First-principles data

When TbNaSiS4 (No. 11) is calculated with r²SCAN, the volume is 23 Å3/atom.

When AgCuHf (No. 129) is calculated with r²SCAN, the perceptual lightness L* is 78, the CIELAB red-green coordinate a* is -2, the CIELAB b* is 4 and the C*_ab is 5.